Within r2SCAN, AgPt5 (P4/mmm) is found to have a ρ0λ along c of 14.96 10⁻¹⁶ Ω m².
AgTi4Zn (P4/mmm) was studied in r2SCAN, where its ρ0λ along c equals 17.03 10⁻¹⁶ Ω m².
Pt2Te (P63/mmc) was studied in r2SCAN, where its ρ0λ along c equals 7.891 10⁻¹⁶ Ω m².
Nb2Pd (P4/nmm) was studied in PBEsol (remark: doubtful), where its ρ0λ along c equals 14.37 10⁻¹⁶ Ω m².